Simulation summary

- Y$_4$TaN$_5$ in I4: r²SCAN shear modulus 130 GPa, Young's modulus 309 GPa
- InGe$_3$Te in P3m1: r²SCAN+rVV10 shear modulus 22 GPa, Young's modulus 55 GPa
- Nb$_4$Ni$_8$Zn$_3$Al in Pm$\bar{3}$m: r²SCAN shear modulus 53 GPa, Young's modulus 146 GPa
- ScMoC$_2$ in P6$_3$/mmc: r²SCAN shear modulus 90 GPa, Young's modulus 241 GPa
- CsCu$_3$S$_2$ in P$\bar{3}$m1: r²SCAN shear modulus 9 GPa, Young's modulus 24 GPa
- Li$_3$La$_3$Bi$_4$ in I$\bar{4}$3d: r²SCAN shear modulus 30 GPa, Young's modulus 74 GPa
- CaFeB$_4$ in Pbam: r²SCAN shear modulus 184 GPa, Young's modulus 414 GPa
- Ba$_3$LaZr$_2$Ti$_2$N$_8$ in C2/m: r²SCAN+rVV10 shear modulus 43 GPa, Young's modulus 115 GPa
- MnCo$_2$Al$_3$ in P4/mmm: r²SCAN shear modulus 108 GPa, Young's modulus 253 GPa
- Sc3Os3Ge2B in P-62m: r²SCAN shear modulus 119 GPa, Young's modulus 294 GPa
- LaNiP$_2$ in Pnma: r²SCAN shear modulus 46 GPa, Young's modulus 120 GPa
- MgRh2TiO6 in R3: r²SCAN+U shear modulus 87 GPa, Young's modulus 228 GPa
- rock salt ZrS in Fm$\bar{3}$m: r²SCAN shear modulus 56 GPa, Young's modulus 148 GPa
- Ni3Hf7S14 in P-3: PBEsol shear modulus 45 GPa, Young's modulus 113 GPa
- ErBO$_3$ in C2/c: r²SCAN shear modulus 110 GPa, Young's modulus 276 GPa
- ScVN$_2$ in P6$_3$/mmc: r²SCAN shear modulus 197 GPa, Young's modulus 477 GPa